{"formula": "HZO", "sg": "Pc", "case": "Ta_Hf-Sc_Hf associate, ordered alloy", "xc": "HSE06", "transition level above valence band (+1/0) [eV]": 0.57, "transition level below conduction band (+1/0) [eV]": 5.01, "transition level above valence band (0/-1) [eV]": 4.81, "transition level below conduction band (0/-1) [eV]": 0.77}